Calculated properties

SiO2 on Si0.75Ge0.25(001) strained to Si, Si dangling bond (backed by two Si and one Ge, a centre of the Pb family) near the interface, 0.9 Å into the Si0.75Ge0.25 from interface 1, total charge 0, reaction: Si• + HF → Si-F + H by RPBE + transition-state theory with a kT/h prefactor (remark: one path at one site in one model; the released atom ends up bonded, not free; not checked against measurements) -> log10 k_f (k_f in s⁻¹, ZPE-corrected) at 125 °C -2.1, log10 k_f (k_f in s⁻¹, ZPE-corrected) at 400 °C 4.2
a Si dangling bond (backed by two O and one Si) near the interface of SiO2 on Si(001) (model 2), 0.9 Å into the amorphous SiO2 from interface 1, total charge 0, reaction: Si• + HCl → Si-Cl + H by LC-ωPBE + transition-state theory with a kT/h prefactor (remark: one path at one site in one model; a route with other bond changes is lower; not checked against measurements) -> log10 k_f (k_f in s⁻¹, ZPE-corrected) at 125 °C 3.8, log10 k_f (k_f in s⁻¹, ZPE-corrected) at 400 °C 7.7, log10 k_r (s⁻¹, ZPE-corrected, T = 125 °C) 2.7, log10 k_r (s⁻¹, ZPE-corrected, T = 400 °C) 7.1
V_O near the a-Al2O3/1L-MoS2 interface, 1.5 Å into the amorphous Al2O3 from interface 1, total charge +1, reaction: H in the O vacancy → the vacancy + H on a nearby anion by r²SCAN+rVV10 + transition-state theory with a kT/h prefactor (remark: one path at one site in one model; not checked against measurements) -> log10 k_f (k_f in s⁻¹, ZPE-corrected) at 125 °C -18.8, log10 k_f (k_f in s⁻¹, ZPE-corrected) at 400 °C -5.6, log10 k_r (s⁻¹, ZPE-corrected, T = 125 °C) -1.6, log10 k_r (s⁻¹, ZPE-corrected, T = 400 °C) 4.6
O-vacancy defect near the interface of an amorphous Al2O3 film on amorphous InGaZn4O7, 5.1 Å into the amorphous Al2O3 from interface 2, total charge +2, reaction: H in the O vacancy + H on a nearby anion → the vacancy + H2 by HISS + transition-state theory with a kT/h prefactor (remark: one path at one site in one model; may include a change elsewhere in the stack; not checked against measurements) -> log10 k_f (k_f in s⁻¹, ZPE-corrected) at 125 °C -2.5, log10 k_f (k_f in s⁻¹, ZPE-corrected) at 400 °C 4.0, log10 k_r (s⁻¹, ZPE-corrected, T = 125 °C) -3.0, log10 k_r (s⁻¹, ZPE-corrected, T = 400 °C) 3.7
intact Al–O bond near the amorphous HfO2/amorphous Al2O3 interface, 1.3 Å into the amorphous Al2O3 from interface 1, total charge 0, reaction: Al-O + H2 → Al-H + H-O by RPBE + transition-state theory with a kT/h prefactor (remark: one path at one site in one model; the bonds that change differ from those named; not checked against measurements) -> log10 k_f (k_f in s⁻¹, ZPE-corrected) at 125 °C -2.2, log10 k_f (k_f in s⁻¹, ZPE-corrected) at 400 °C 4.2
threefold-coordinated C atom (Si_3≡C•) near the interface of SiO2 on polar 4H-SiC faces, 0.8 Å into the 4H-SiC from interface 2, the C face, (000-1), of 4H-SiC against SiO2, total charge 0, reaction: C• + NH3 → C-NH2 + H by RPBE + transition-state theory with a kT/h prefactor (remark: one path at one site in one model; not checked against measurements) -> log10 k_f (k_f in s⁻¹, ZPE-corrected) at 125 °C -25.4, log10 k_f (k_f in s⁻¹, ZPE-corrected) at 400 °C -9.5, log10 k_r (s⁻¹, ZPE-corrected, T = 125 °C) 1.1, log10 k_r (s⁻¹, ZPE-corrected, T = 400 °C) 6.2
intact Zn–O bond near the amorphous HfO2/amorphous InGaZnO4 interface, 0.4 Å into the amorphous HfO2 from interface 1, total charge 0, reaction: Zn-O + H2 → Zn-H + H-O by r²SCAN+rVV10 + transition-state theory with a kT/h prefactor (remark: one path at one site in one model; the reactants have a lower arrangement; not checked against measurements) -> log10 k_f (k_f in s⁻¹, ZPE-corrected) at 125 °C 4.6, log10 k_f (k_f in s⁻¹, ZPE-corrected) at 400 °C 8.3
near-interface Si dangling bond with two Si and one Ge back-bonds in the HfO2/SiO2/Si-strained Si0.75Ge0.25(001) stack, 0.4 Å into the Si0.75Ge0.25 from interface 1, the upper (001) face of Si0.75Ge0.25 against SiO2, total charge 0, reaction: among the atoms of Si• + HF, a step that breaks Ge-Si, Hf-F and O-H and forms Si-F and Si-H by LC-ωPBE + transition-state theory with a kT/h prefactor (remark: one path at one site in one model; a more direct path may be much lower; not checked against measurements) -> log10 k_f (k_f in s⁻¹, ZPE-corrected) at 125 °C -23.9, log10 k_f (k_f in s⁻¹, ZPE-corrected) at 400 °C -8.6, log10 k_r (s⁻¹, ZPE-corrected, T = 125 °C) -13.0, log10 k_r (s⁻¹, ZPE-corrected, T = 400 °C) -2.2
a Si dangling bond (backed by one Ge, one O and one Si) near the interface of SiO2 on Si0.5Ge0.5(001) strained to Si, 0.7 Å into the Si0.5Ge0.5 from interface 2, total charge 0, reaction: Si• + H2 → Si-H + H by r²SCAN+rVV10 + transition-state theory with a kT/h prefactor (remark: one path at one site in one model; the released atom ends up bonded, not free; the same calculation in HSE06 missed its lab check) -> log10 k_f (k_f in s⁻¹, ZPE-corrected) at 125 °C 9.4, log10 k_f (k_f in s⁻¹, ZPE-corrected) at 400 °C 11.1
N dangling bond (backed by two Si) near the interface of Si3N4 on Si(001), 0.1 Å into the amorphous Si3N4 from interface 1, total charge 0, reaction: N-H → bare N + H in a nearby bond by r²SCAN + transition-state theory with a kT/h prefactor (remark: one path at one site in one model; not checked against measurements) -> log10 k_f (k_f in s⁻¹, ZPE-corrected) at 125 °C -14.3, log10 k_f (k_f in s⁻¹, ZPE-corrected) at 400 °C -3.0, log10 k_r (s⁻¹, ZPE-corrected, T = 125 °C) 4.4, log10 k_r (s⁻¹, ZPE-corrected, T = 400 °C) 8.1
N dangling bond (backed by two Si) near the interface of Si4O5N2 on Si(001), 4.6 Å into the amorphous Si4O5N2 from interface 2, total charge 0, reaction: N-H + H′2 → N-H′ + HH′ by r²SCAN+rVV10 + transition-state theory with a kT/h prefactor (remark: one path at one site in one model; the reactants have a lower arrangement; not checked against measurements) -> log10 k_f (k_f in s⁻¹, ZPE-corrected) at 125 °C -24.9, log10 k_f (k_f in s⁻¹, ZPE-corrected) at 400 °C -9.2
O-vacancy defect near the interface of an amorphous HfO2 film on amorphous In2O3, 0.6 Å into the amorphous In2O3 from interface 1, total charge +1, reaction: H in the O vacancy → the vacancy + H on a nearby anion by r²SCAN + transition-state theory with a kT/h prefactor (remark: one path at one site in one model; not checked against measurements) -> log10 k_f (k_f in s⁻¹, ZPE-corrected) at 125 °C -0.5, log10 k_f (k_f in s⁻¹, ZPE-corrected) at 400 °C 5.2
an O vacancy near the interface of amorphous SiO2 on amorphous InGaZnO4 (model 2), 1.8 Å into the amorphous SiO2 from interface 2, total charge +1, reaction: H in the O vacancy → the vacancy + H on a nearby anion by HISS + transition-state theory with a kT/h prefactor (remark: one path at one site in one model; not checked against measurements) -> log10 k_f (k_f in s⁻¹, ZPE-corrected) at 125 °C -18.1, log10 k_f (k_f in s⁻¹, ZPE-corrected) at 400 °C -5.2, log10 k_r (s⁻¹, ZPE-corrected, T = 125 °C) 11.0, log10 k_r (s⁻¹, ZPE-corrected, T = 400 °C) 12.0
O-vacancy defect near the interface of an amorphous Al2O3 film on amorphous InGa3Zn2O8, 0.3 Å into the amorphous InGa3Zn2O8 from interface 1, total charge +1, reaction: H in the O vacancy → the vacancy + H on a nearby anion by HSE06 + transition-state theory with a kT/h prefactor (remark: one path at one site in one model; not checked against measurements) -> log10 k_f (k_f in s⁻¹, ZPE-corrected) at 125 °C -7.2, log10 k_f (k_f in s⁻¹, ZPE-corrected) at 400 °C 1.2, log10 k_r (s⁻¹, ZPE-corrected, T = 125 °C) -8.5, log10 k_r (s⁻¹, ZPE-corrected, T = 400 °C) 0.5
threefold-coordinated Si atom with one dangling bond and three C neighbours, near the interface between Al2O3 and 4H-SiC(0001), 0.8 Å into the 4H-SiC from interface 1, the Si face, (0001), of 4H-SiC against Al2O3, total charge +1, reaction: Si-H + H on an anion → bare Si + H2 by r²SCAN + transition-state theory with a kT/h prefactor (remark: one path at one site in one model; the same calculation in HSE06 missed its lab check) -> log10 k_f (k_f in s⁻¹, ZPE-corrected) at 125 °C -5.0, log10 k_f (k_f in s⁻¹, ZPE-corrected) at 400 °C 2.5
O-vacancy defect near the interface of an amorphous HfO2 film on amorphous InGa3Zn2O8, 0.1 Å into the amorphous HfO2 from interface 2, total charge +1, reaction: H in the O vacancy → the vacancy + H on a nearby anion by HSE06 + transition-state theory with a kT/h prefactor (remark: one path at one site in one model; not checked against measurements) -> log10 k_f (k_f in s⁻¹, ZPE-corrected) at 125 °C -4.6, log10 k_f (k_f in s⁻¹, ZPE-corrected) at 400 °C 2.8